{"formula": "Ti₄SiN₂", "sg": "Cmcm", "case": "C_N defect, 1 in every 12 substituted", "xc": "r²SCAN", "length of lattice vector a [Å]": 3.146, "b-axis lattice constant [Å]": 10.16, "lattice constant c [Å]": 10.63, "mean dopant-site bond length (CN = 6) [Å]": 2.126, "change in average atomic volume [%]": 0.401}
{"formula": "Ga₅BN₆", "sg": "P6̄2m", "xc": "r2SCAN+rVV10", "B0 [GPa]": 111}